the aqueous equilibrium [Ru(NH2OH)(H2O)5]²⁺ + NH2OH ⇌ [Ru(NH2OH)2(H2O)4]²⁺ + H2O, ligand, in any protonation state: hydroxylamine
functional: PBE0-D3(BJ)/SMD//B3LYP-D4 with no outer waters
remark: the same calculation in ωB97M-V/SMD missed its lab check; the method's mean absolute error on like measurements is 8.8 log units
log10 of the binding constant at 25 °C: 9.9

TiN (100), bare, reaction [C4H7O]* + Mo(PhEt)2 → [C4H7O]Mo(PhEt)* + PhEt (Mo(PhEt)2 = bis(ethylbenzene)molybdenum) at a full inhibitor layer of butanal (bound by butanal → C4H7O* + ½ H2; 5.6 per nm²), 1.78 nm² cell
functional: optB88-vdW//r2SCAN+rVV10
remark: not checked against measurements; its electronic state is in doubt
reaction energy (from the separated reactants to the adsorbed products): 2.09 eV

SiH3N(CH3)2 + SiHCl3 → CH3N(CH3)SiH2SiCl3 + H2 (silylation, gas phase)
functional: ωB97X-D3(BJ)
reaction entropy at 298 K and 1 bar: -45.9 J/(mol K)
zero-point contribution to the reaction enthalpy: -13.9 kJ/mol

gaseous Nb(NMe2)2, name: bis(dimethylamido)niobium
functional: ωB97M-V//ωB97X-D3(BJ)
remark: not checked against measurements
vertical ionization energy: 6.00 eV
adiabatic ionization energy: 5.64 eV
vertical electron affinity: 0.27 eV
adiabatic electron affinity: 0.36 eV
anion vertical detachment energy: 0.37 eV